Q: What does r2SCAN give for an excess hydrogen atom in a-Pd78Cu6Si16 (mean across supercells) (remark: this method missed its lab check on diffusion barriers; leaves out a cell whose lowest site has an imaginary mode; a learned potential made the glass)?
A: The zero-point correction to the solution energy at the most stable site (from H2 gas) is 0.00 eV and the zero-point correction to the activation energy of diffusion is 0.03 eV.

Q: What does ωB97M-V//r2SCAN+rVV10 give for the etch step (*Si)GeH2Cl + HF(g) + H2O(g) → *SiH + GeH2ClF(g) + H2O(g) (HF breaking the last Ge-Si back bond, with H2O as the proton's relay) on Si(111), with one H on each top Si atom (1.15 nm² cell) (remark: r2SCAN+rVV10 missed its lab check on barriers)?
A: The barrier height measured from the adsorbed state is 1.99 eV, the ΔETS (relative to the separated reactants) is 1.24 eV and the reverse activation barrier relative to the adsorbed products is 1.81 eV.

Q: What does LAK on r2SCAN geometries give for 4H-SiC (P63mc) with a substitutional B concentration of 3.0×10²¹/cm³ (6.25% of Si lattice sites) (charge-neutral periodic doping, hexagonal site bonded to 4 carbon atoms, cell fixed to the undoped r2SCAN lattice, dopant site symmetry 3m, no spin-orbit interaction) (remark: the same calculation in HSE06 missed its lab check; another form is close in energy, and other methods may prefer it)?
A: The optical mass m_opt of the pristine host in the rigid-band approximation (RBA) at equivalent hole doping is 1.12 m_0 and the bare plasma frequency ωp of the pristine host under rigid-band p-type doping to the same carrier density is 1.93 eV.

Q: What does r2SCAN give for a Zn atom (bonded to 4 O; 3.79 Å from the defect) at an O vacancy holding one H (charge -1; as H on metal; the missing O was bonded to 1 In, 1 Ga and 2 Zn; nearest metals Ga at 1.7 Å, Zn at 1.9 Å, In at 2.4 Å, Zn at 2.5 Å and Ga at 3.5 Å) in a-InGaZnO4 obtained at a quenching rate of 3 K ps⁻¹ (remark: not checked against measurements; a learned potential made the glass; it may ionize in a larger cell; metals trap two of the electrons, and in HSE06 such forms are almost never as stable as charge +1; without the cell's charged background, about 0.2 eV higher per unit of positive charge; with the core hole its sign may differ)?
A: The initial-state chemical shift of the Zn 1s binding energy from its mean in the defect-free film is 0.02 eV and the Zn 1s BE shift (initial state only, same atom, defective minus pristine) is -0.12 eV.

Task: estimate the r2SCAN on r2SCAN+rVV10 geometries result for the adsorbed product of the step O-Mg(C5H5)* + H2O → O-Mg(OH)* + CpH (earlier: MgCp2 binds at O-H and loses Cp as CpH) on hydroxylated MgO(111), with 13.1 bridging OH per nm² (coverage 1.09 per nm²) (remark: the product may have lower forms).
Answer: adsorbate-induced vacuum level shift relative to the adsorbate-free surface 1.28 eV

Q: What does r2SCAN+rVV10 on rescaled PBEsol geometries give for the solute element Ru at the (110)-oriented free surface of cubic molybdenum [Im-3m] (unreconstructed vicinal (5 4 -1) surface, steps along [1-11], terrace width 11.5 Å, one Ru per 8.1 Å of step length, Ru adatom attached to the step)?
A: The local magnetic moment on Ru is 0.0 μB.

Q: What does r2SCAN with semicore states give for an O atom (bonded to 3 In and 1 Zn at 1.92 to 2.38 Å) in amorphous In-Zn oxide (In:Zn = 1:3) (defect-free, quenched sample 2) (remark: such values missed their lab check; a learned potential made the glass)?
A: The NQCC C_Q for ¹⁷O is -1.54 MHz.

Task: estimate the ωB97M-V//r2SCAN+rVV10 result for the reaction aniline → NHPh* + H* (by N-H scission, opening one of the surface's Si-N bonds) on a-Si3N4 surface at coverages of 4.3 nm⁻² for F and 4.3 nm⁻² for NH (supercell area of 1.16 nm²) (remark: r2SCAN+rVV10 missed its lab check on barriers; its edge-sharing tetrahedra may be unusually reactive; one patch of a glass that a learned potential made; the slab has a lower form).
Answer: barrier height measured from the adsorbed state 1.17 eV and saddle-point energy relative to the isolated reactants 0.19 eV

Task: estimate the RPBE at r2SCAN's lattice result for F on O's site in monoclinic ZrO2 [P21/c] (charge +1, at a 3-fold site of O, C1 symmetry).
Answer: ⟨d(F–Zr)⟩ over 2 Zr neighbors of the defect F 2.187 angstrom

Task: estimate the r2SCAN result for an oxygen vacancy (VO) in quartz (silicon(IV) oxide) [P3221] (N↑ − N↓ equivalent to 0 μB at q = 0 and 1 μB at q = -1) (remark: the same atoms are lower as another defect; one charge would lose its carrier to a band; this method missed its lab check).
Answer: (0/−) CTL above the VBM 6.78 eV and (0/−) CTL below the CBM -0.17 eV

Task: estimate the RPBE-D3//r2SCAN+rVV10 result for NH3 adsorbed on fluorinated hexagonal La2O3(0001), with 15.0 F per nm² (molecular adsorption, coverage 0.83 nm⁻²) (remark: not checked against measurements; one of several forms of this termination; the surface is metastable, as it has a lower form).
Answer: E_ads (negative for stable adsorption) -0.79 eV

Q: What does LDA give for P42/nmc-phase Hf0.75Zr0.25O2 whose cation sites are 12.5% La and whose O sites are 3.12% vacant, the vacancies compensating the dopant (zero external stress, random alloy modelled by one Hf21Zr7La4O62 SQS) (remark: not checked against measurements; the tetragonal cell is distorted, and is tetragonal only on average; nearer to cubic than to tetragonal)?
A: The shortest cell edge in the pseudocubic setting is 5.094 angstrom, the middle pseudocubic lattice parameter is 5.105 angstrom and the longest pseudocubic lattice constant is 5.113 angstrom.

Q: What does rev-vdW-DF2 give for CHOH* → HCO* + H* on Cu(111) (remark: this method missed its lab check)?
A: The activation energy (Ea) relative to the adsorbed reactant state is 0.66 eV.

Task: estimate the r2SCAN + harmonic transition-state theory result for Ge DB with Ge_2O backbonding near the SiO2/Ge(001) interface (0.6 Å into the Ge from interface 1, total charge 0, reaction: Ge• + H2O → Ge-OH + H) (remark: one path at one site in one model; the bonds that change differ from those named; the released atom ends up bonded, not free; only H's modes are counted; no tunnelling; not checked against measurements).
Answer: ratio of reverse rate constants for H and D, kr(H)/kr(D), at 125 °C 2.3 and ratio of reverse rate constants for H and D, kr(H)/kr(D), at 400 °C 1.7

Task: estimate the harmonic transition-state theory on optB88-vdW//rev-vdW-DF2 result for the bond scission of adsorbed Al(C2H5)2(CH3O) that gives Al(C2H5)2* and CH3O* on the Al-terminated (110) surface of Al3Ta (remark: the same calculation in rev-vdW-DF2 missed its lab check on barriers).
Answer: log10 of the rate constant of the forward reaction in s⁻¹ at 200 °C 8.0, log10 of the rate constant of the forward reaction in s⁻¹ at 300 °C 8.9, log10 of the rate constant of the forward reaction in s⁻¹ at 400 °C 9.4, log10 of the reverse rate coefficient in s⁻¹ per surface site at 300 °C, for unit coverages of the reacting species 12.6 and log10 of the reactive sticking coefficient at 300 °C 0.0

Q: What does RPBE give for tantalum on a lattice site (TaCo) in face-centered cubic cobalt metal (remark: this method missed its lab check)?
A: The defect relaxation volume is 6.0 Å³, the dE_f/dε for biaxial strain in the (111) plane, tension positive is -103 meV/% and the formation energy change per unit tensile strain under [100] uniaxial stress is -19 meV/%.